vacancy-ordered double perovskite Rb2TeBr6 (Fm-3m) by r2SCAN+rVV10 (remark: has imaginary modes; without LO-TO splitting) => highest-frequency Γ mode without LO–TO splitting 196 cm⁻¹